Computed values

harmonic transition-state theory on r2SCAN+rVV10//rev-vdW-DF2 run on reaction CHCC* → CH* + C2* on Al-terminated D0₂₃-ZrAl3(110) (remark: the same calculation in rev-vdW-DF2 missed its lab check on barriers) finished: log10 of the forward rate constant in s⁻¹ (200 °C) = -3.7, log10 of the forward rate constant in s⁻¹ (300 °C) = -0.8, log10 of the forward rate constant in s⁻¹ (400 °C) = 1.3, log10 of the backward rate constant in s⁻¹ (300 °C, per site at unit coverages) = 2.1
r2SCAN+rVV10 run on Br-terminated Ge(100)-(2×1) (one Br per dimer atom), etch step H(g) → H (on the site's neighbour Ge), with the surface's Ge-Ge parted (the first reaction of H• near the Ge-Ge back bond of (*Ge)2(*GeBr)GeBr), in-plane cell area of 1.28 nm² (remark: its k-points omit Γ, so the gap may be too wide) finished: highest occupied level of the slab (before the step, relative to vacuum) = -6.04 eV, lowest unoccupied level of the slab (before the step, relative to vacuum) = -4.78 eV
RPBE run on diffusion of the interstitial H along the coincidence interface of C54 TiSi2(001) with bcc Ta(110), matched at 6:15 surface cells, rotated by 10.7°, Ta strained by 1.6% and 0.2%, with a the shortest axis and c the longest (remark: the same calculation in r2SCAN missed its lab check; an idealized interface) finished: migration barrier (along [110]) = 0.29 eV, migration barrier (in the plane, perpendicular to [110]) = 0.29 eV, migration barrier in the easiest direction minus the bulk's = -0.09 eV, migration barrier in the easiest direction minus the bulk's, plus the segregation energy = -0.97 eV
r2SCAN ΔSCF on r2SCAN+rVV10 geometries run on bare α-Al2O3 (0001) substrate, Cl atom (bonded to W, and to Al of the surface; one of 2 alike) of intact adsorbed WOCl4, adsorbed at an areal density of 0.73/nm² (remark: not checked against measurements; partly dissociated, with a bond stretched by over 18%; at best metastable, as a reacted form is lower; a bond of the surface opens) finished: core-level Cl 2p3/2 binding-energy shift (relative to Cl bonded to W in gaseous WOCl4) = -1.31 eV, initial-state part of the Cl 2p3/2 shift (relative to Cl bonded to W in gaseous WOCl4) = -0.81 eV, final-state (screening) part of the Cl 2p3/2 shift (relative to Cl bonded to W in gaseous WOCl4) = -0.50 eV
one-shot HSE06 on r2SCAN+rVV10 orbitals and geometries run on Pca2_1 HfO2 (011) slab in vacuum (8 cation layers), polar axis [001], H2O-covered surfaces (5 H2O/37 Å² each) (remark: not checked against measurements; the bare film is only metastable; some molecules are loosely bound and turn easily; sensitive to the arrangement of H) finished: change in ionisation energy from the bare film (from the bulk band edge, mean of both faces) = -0.10 eV
r2SCAN+rVV10 run on Pca2₁ HfO2 with Y on 6.25% and P on 6.25% of the cation sites, zero stress, single Hf28Y2P2O64 SQS, lowest-energy unconstrained switching path found, 32 f.u. reversed (remark: not checked against measurements; the path passes a structure below both polar states) finished: switching barrier = 17.2 meV per formula unit
PBEsol ΔSCF on r2SCAN+rVV10 geometries run on hydroxylated m-ZrO2(001) slab with 7.5 bridge-bonded OH per nm² of surface, O atom (in C6H17HfN2O; bonded to H and Hf, and to Zr of the surface) of the adsorbed product of the step O-Hf(NEtMe)3* + H2O → O-Hf(NEtMe)2(OH)* + HNEtMe (earlier: Hf(NEtMe)4 binds at O-H and loses NEtMe as HNEtMe), adsorbed at an areal density of 0.93/nm² (remark: not checked against measurements; the product may have lower forms) finished: core-level O 1s binding-energy shift (relative to O bonded to 2 H in gaseous H2O) = -3.21 eV
PBE0-D3(BJ)/SMD//B3LYP-D4 run on aqueous-phase scission of the Si-N linkage of the cluster Si(NH2)2(OH)-N(SiH3)2 (model for Si3N4) by HO2⁻, keeping the anion's O-O bond unbroken, with 3 extra explicit water molecules and 1 M etchant, via an associative route (remark: this method missed its lab check; the change with temperature is unreliable; ωB97M-V's Si-N barriers are far below those from measured etch rates) finished: log10 of the Eyring rate per bond in s⁻¹ (80 °C, 1 mol/L of etchant) = 3.0
DD-r2SCAN run on alpha-quartz silicon dioxide, complex formed by substitutional zirconium on the silicon site and a silicon monovacancy, M_tot = 0 μ_B at q = -2, M_tot = 1 μ_B at q = -3, metastable state at q = -2 (remark: it has rearranged away from the named sites; the same atoms are lower as another defect; one charge is never the lowest (negative U); an unsure charge correction) finished: transition level above valence band (-2/-3) = 6.12 eV, transition level below conduction band (-2/-3) = 4.46 eV
optB88-vdW//rev-vdW-DF2 run on cyclo-[CH2CH2CH2CH2CH2] on Al-terminated Ni2Al3(10-11) (remark: the same calculation in rev-vdW-DF2 missed its lab check) finished: adsorption energy (negative if bound) = -0.50 eV, formation energy (against CH4(g) and H2(g)) = 2.98 eV
HSE06 run on diamond cubic Si (space group Fd-3m), Pt on Si's site next to S on Si's site, charge -1, spin 1/2, about Cs symmetry, nucleus: Si with 1 Pt at 2.35 Å and 3 Si at 2.35 to 2.37 Å, 2.35 Å from the atom with the most spin, mean of 2 alike (remark: this charge is never the stable one; the isotropic part lacks core polarization) finished: principal ²⁹Si hyperfine value (smallest in size) = -117 MHz, principal ²⁹Si hyperfine value (middle in size) = -120 MHz, principal ²⁹Si hyperfine value (largest in size) = -161 MHz
RPBE//rev-vdW-DF2 run on reaction iPr-dad* + O* → CH3CH(CH3)NCHCHNC(CH3)CH3* + OH* on Ni(111), iPr-dad: 1,4-diisopropyl-1,4-diazabutadiene (remark: not checked against measurements) finished: reaction energy (each species adsorbed separately) = -0.01 eV
ωB97X-D3(BJ) run on gaseous GeMe3(NiPr2)⁺, doublet, cation of: (diisopropylamino)trimethylgermane finished: Ge-C distance (center to ligand) = 1.935 Å, Ge-N distance = 1.979 Å, smallest C-Ge-C angle = 112 degrees, largest C-Ge-C angle = 115 degrees, smallest C-Ge-N angle = 100 degrees, largest C-Ge-N angle = 113 degrees
r2SCAN + T-matrix and Boltzmann transport run on wurtzite aluminium nitride, substitutional titanium on the aluminum site, charge state -1, 2 unpaired electrons, free-carrier scattering neglected, defect concentration 1 × 10²⁰ cm⁻³, directionally averaged (remark: this method missed its lab check on dopants that give free carriers; leaves out scattering by the defect's spin or reorientation) finished: lattice thermal conductivity at 300 K (with only the defect's mass change) = 259 W/(m K)
HSE06 + one-dimensional multiphonon theory run on 4H-carborundum, complex formed by a hydrogen interstitial and an oxygen interstitial, M_tot = 1 μ_B at q = 0, M_tot = 0 μ_B at q = -1, metastable state at q = 0 (remark: one charge is never the lowest (negative U); other routes probably dominate; such values missed their lab check badly, and real capture can be far faster) finished: direct multiphonon capture cross-section at 300 K (electron capture at charge 0) = 6.9e-21 cm², direct multiphonon capture cross-section at 150 K (electron capture at charge 0) = 5.7e-21 cm², direct multiphonon capture cross-section at 450 K (electron capture at charge 0) = 1.6e-20 cm², direct multiphonon capture coefficient at 300 K (electron capture at charge 0) = 1.4e-13 cm³/s, activation energy of the capture cross-section near 300 K (electron capture at charge 0) = 0.03 eV
r2SCAN-D4//ωB97X-D3(BJ) run on vapor-phase conversion of SiH2I2 and AlI3 into SiHI3 and AlHI2 by exchange of ligands (remark: not checked against measurements; the saddle lies below the separated products) finished: activation enthalpy at 298 K (from separated reactants, singlet path) = 63.7 kJ/mol
GGA-PBEsol run on β-Si3N4(0001) with 6.0 NH2 and 6.0 NH per nm², band of the rock of CH2 bonded to C and N (mixed with the rock of CH3 bonded to C; one mode per cell) at the reacting site after the step N-H* + Hf(NEtMe)4 → N-Hf(NEtMe)3* + HNEtMe, 1.5 nm² cell (remark: such values missed their lab check in r2SCAN+rVV10; the product may have lower forms) finished: harmonic wavenumber = 769 cm-1
r2SCAN ΔSCF on HSE06 geometries run on Si4O5N2 on Si(001), added Cl atom (bonded to 1 Si at 2.04 Å; 2.9 Å into the amorphous Si4O5N2 from the interface) at a Si dangling bond (backed by two N and one O) with added Cl (charge 0; 2.3 Å into the amorphous Si4O5N2 from the interface) in a stack (remark: atoms' shifts narrowly missed their lab check; one small model of the interface) finished: core-level Cl 2p3/2 binding energy (from the valence band maximum of Si, calibrated to one measured line) = 199.37 eV
r2SCAN+rVV10 run on glassy Y2O3, one H2 molecule, site of lowest insertion energy in one supercell, nearest atom of the unperturbed glass 2.44 Å from its center, tightest contact H–O 2.10 Å, thermal motion neglected (remark: a learned potential made the glass; for the intact gas, which may also react with the glass) finished: Bader charge of the molecule = -0.07 e, bond length in the molecule = 0.768 Å, largest displacement of an atom of the glass = 0.05 Å, strain energy of the glass = 0.02 eV
DD-PBE0 + transition-state theory with r2SCAN prefactors run on hydrogen interstitial defect in a-Sn-Zn-O, Sn/Zn = 1/1, mean over samples (remark: a learned potential made the glass; the activation energy is too high, to judge by measurements on In-Ga-Zn oxides) finished: log10 of the defect's diffusivity in cm²/s (at 100 °C, Fermi level at the conduction band minimum, with trapping at charge -1) = -17.8, log10 of the defect's diffusivity in cm²/s (at 200 °C, Fermi level at the conduction band minimum, with trapping at charge -1) = -14.3, log10 of the defect's diffusivity in cm²/s (at 300 °C, Fermi level at the conduction band minimum, with trapping at charge -1) = -12.1, log10 of the defect's diffusivity in cm²/s (at 400 °C, Fermi level at the conduction band minimum, with trapping at charge -1) = -10.6
r²SCAN run on amorphous In-Ga-Zn oxide (In:Ga:Zn = 1:4:1), O atom (bonded to 2 Ga and 1 Zn; 3.56 Å from the defect) at interstitial H (charge +1; as a hydroxyl; nearest metals Zn at 2.5 Å, Ga at 2.5 Å, Ga at 2.6 Å, Zn at 2.6 Å and Ga at 2.7 Å) (remark: such values missed their lab check; a learned potential made the glass) finished: quadrupole coupling C_Q of ¹⁷O = 6.36 MHz, field-gradient asymmetry η = 0.36
r²SCAN run on a-InGaZnO (In:Ga:Zn = 2:1:2), Ga atom (bonded to 4 O; 3.96 Å from the defect) at an O vacancy (charge 0; the missing O was bonded to 2 In and 1 Zn; nearest metals In at 1.7 Å, In at 1.9 Å, Zn at 2.0 Å, Zn at 2.9 Å and Ga at 3.6 Å) (remark: such values missed their lab check; a learned potential made the glass) finished: quadrupole coupling C_Q of ⁷¹Ga = -16.3 MHz, field-gradient asymmetry η = 0.33
r2SCAN+rVV10 run on Pca2₁ HfO2 with Ca on 3.12% and Nb on 6.25% of the cation sites, zero stress, single Hf29Nb2CaO64 SQS, lowest-energy unconstrained switching path found, 32 f.u. reversed finished: volume per cation site (at the transition state) = 32.89 Å³, calculated band gap (at the transition state) = 3.61 eV
ωB97M-V//r2SCAN+rVV10 run on hydroxylated β-Ga2O3 substrate, (010) face, OH site density 5.8 nm^-2 (terminal) and 5.8 nm^-2 (bridging), reaction O-SnMe(NMe2)2* + H2O → O-SnMe(NMe2)(OH)* + HNMe2 (co-reactant's ligand exchange; following O-H* + SnMe(NMe2)3 → O-SnMe(NMe2)2* + HNMe2; the grafted Sn is bonded to one O and one OH of the surface), surface supercell of 1.37 nm² (remark: r2SCAN+rVV10 missed its lab check on barriers; a higher saddle may lie on the way; the barrier may be largely the molecule's release from another site) finished: activation barrier (from the adsorbed state) = 0.95 eV, transition-state energy (relative to the separated reactants) = 0.16 eV, reverse barrier (from the adsorbed products) = 0.70 eV
r2SCAN-D4//ωB97X-D3(BJ) run on homogeneous gas-phase protolytic reaction between Ti(NH2)3F and NH3 producing Ti(NH2)4 and HF (remark: the same calculation in ωB97M-V missed its lab check on activation energies; the saddle lies below the separated products) finished: activation enthalpy at 298 K (from separated reactants, singlet path) = 66.2 kJ/mol
rev-vdW-DF2 on r2SCAN+rVV10 geometries run on one N2 molecule on free-standing graphene with an N_4V_2 defect (a divacancy whose 4 rim atoms are N) (remark: r2SCAN+rVV10 missed its lab check on the few such cases measured) finished: adsorption energy (in its physisorption well, negative if bound) = -0.160 eV
LAK ΔSCF on r2SCAN geometries run on amorphous In-Zn-O with In:Zn = 1:3, Zn atom (neighbours O at 1.93, 1.94 and 1.96 Å; H at 1.68 Å; nearest metal Zn at 2.70 Å; 1.68 Å from the defect) at interstitial H (charge -1; as H on metal; nearest metals Zn at 1.7 Å, In at 1.9 Å, Zn at 2.2 Å, In at 2.5 Å and Zn at 2.9 Å) (remark: not checked against measurements; a learned potential made the glass; usually not the lowest form at this charge; without the cell's charged background, about 0.2 eV higher per unit of positive charge) finished: core-level Zn 2p binding-energy shift (relative to its element's mean in the defect-free film) = -0.13 eV
ωB97M-V//ωB97X-D3(BJ) run on gas-phase dissociation PdMe2(PMe3) → PdMe2 + PMe3 (remark: not checked against measurements) finished: bond dissociation energy at 0 K = 1.28 eV
ωB97X-D3(BJ) run on product complex for the gas-phase ligand-exchange reaction Pt(CH2CHCH2)2 + SiCl(CH3)3 → Pt(CH2CHCH2)Cl + Si(CH2CHCH2)(CH3)3, singlet spin state finished: Pt-C distance (bond that the reaction breaks) = 2.18 Å, Pt-C Mayer bond order (bond that the reaction breaks) = 1.05, Si-Cl distance (bond that the reaction breaks) = 4.28 Å, Si-Cl Mayer bond order (bond that the reaction breaks) = 0.00, Pt-Cl distance (bond that the reaction forms) = 2.33 Å, Pt-Cl Mayer bond order (bond that the reaction forms) = 0.77
harmonic transition-state theory on r2SCAN+rVV10//rev-vdW-DF2 run on the reaction Cu(hfac)2* → Cu(CF3C(O)CC(CF3)O)(hfac)* + H* on Al/Cu-terminated θ-CuAl2(101), hfac: hexafluoroacetylacetonate (remark: the same calculation in rev-vdW-DF2 missed its lab check on barriers; a bond is so stretched that an adsorbate may be little more than its pieces; the surface itself rearranges; the barrier may be far too high, as the path may not begin at the reactant's lowest pose; it probably has a faster way to split) finished: log10 of the forward rate constant in s⁻¹ (200 °C) = -3.8, log10 of the forward rate constant in s⁻¹ (300 °C) = -1.0, log10 of the forward rate constant in s⁻¹ (400 °C) = 1.1
r2SCAN ΔSCF on r2SCAN+rVV10 geometries run on Ru(0001) with 1 ML of H in fcc sites, C atom (bonded to 3 H and N; one of 6 alike) of intact adsorbed Al(NMe2)3, adsorbed at an areal density of 0.99/nm² (remark: not checked against measurements; a bond of the surface opens) finished: core-level C 1s binding-energy shift (relative to C bonded to 3 H and N in gaseous Al(NMe2)3, after adding the adsorbate-free surface's work function) = -1.12 eV, initial-state part of the C 1s shift (relative to C bonded to 3 H and N in gaseous Al(NMe2)3, after adding the adsorbate-free surface's work function) = 1.02 eV, final-state (screening) part of the C 1s shift (relative to C bonded to 3 H and N in gaseous Al(NMe2)3, after adding the adsorbate-free surface's work function) = -2.14 eV
r2SCAN+rVV10//rev-vdW-DF2 run on splitting of surface-bound SiHCl3 into surface-bound SiCl3 and one hydrogen adatom on the nickel/silicon-terminated (010) face of NiSi (b the shortest axis, c the longest) (remark: not checked against measurements) finished: reaction energy (each species adsorbed separately) = -0.56 eV